Calculated properties

Ta2CrFe intermetallic in Fm-3m, Vac(Ta)^{×}, 32-atom simulation cell by r²SCAN => mean density of states in a window of roughly ±0.4 eV centred on EF 0.868 states/eV per atom, spin polarisation near the Fermi level -21.22 %, highest spin magnetic moment among all atomic sites 2.393 μB
zirconium indium sulfide (Zr2InS4) in P2/m, Vac(Zr)^{×} (site 1 of 2), 28-atom simulation cell by r²SCAN => mean density of states in a window of roughly ±0.4 eV centred on EF 0.029 states/eV per atom
AgAl4 intermetallic in I4/m, Pb(Al) (site 1 of 2), 1-in-32 replacement by GGA-PBEsol => mean density of states in a window of roughly ±0.4 eV centred on EF 0.384 states/eV per atom
MnPd14Au intermetallic in P4/mmm, Vac(Pd)^{×} (site 2 of 5), 32-atom simulation cell by GGA-PBEsol => mean density of states in a window of roughly ±0.4 eV centred on EF 1.355 states/eV per atom, spin polarisation near the Fermi level 2.92 %, net spin magnetization integrated over the cell 11.33 μB, highest spin magnetic moment among all atomic sites 4.049 μB